{"compound": "Ca2Ag4ZnGa3", "space_group": "P-4m2", "system": "neutral Ca vacancy, 30-atom cell", "method": "r2SCAN meta-GGA", "average outward movement of the atoms coordinating the defect site [angstrom]": -0.002, "max. displacement of host atoms [angstrom]": 0.102}
{"compound": "Hf2Nb3C2N3", "space_group": "C2/m", "method": "MVS", "N(E) within ~0.2 eV of E_F [states/eV per atom]": 0.338}